formula & case & functional & remark & result \\
\hline
unsupported (111) nanosheet comprising 5 cationic layers of m-Hf$_{0.5}$Zr$_{0.5}$O$_{2}$ (P21/c) & alternating Hf and Zr planes, -3% biaxial strain, clean surfaces & one-shot HSE06 on r2SCAN+rVV10 orbitals and geometries & not checked against measurements; the k-mesh can miss a band edge & electron affinity χ referenced to the bulk CBM on the side with the higher vacuum level 2.47 eV; EA (bulk band edge, lower-vacuum-level surface) 2.44 eV \\
free-standing (001) slab of polar orthorhombic (Pca21) ZrO$_{2}$ with 3 cation layers & P ∥ c, 2 H$_{2}$O(ads) per face and 1 H⁺ transferred (+ face → − face) per 27 Å² cell & r2SCAN+rVV10 & not checked against measurements; sensitive to the arrangement of H; the k-mesh can miss a band edge & depth of the bulk conduction band minimum below the vacuum level of the positive polar face 1.76 eV; depth of the bulk conduction band minimum below the vacuum level of the negative polar face 1.43 eV \\
free-standing (010) slab of polar orthorhombic (Pca21) HfO$_{2}$ with 6 cation layers & polar c axis, 1 × (3 O → 2 N) per 26 Å² cell on each surface & one-shot HSE06 on r2SCAN+rVV10 orbitals and geometries & not checked against measurements; the k-mesh can miss a band edge & E$_{vac}$ − E$_{CBM}$(bulk) averaged over both faces 2.05 eV \\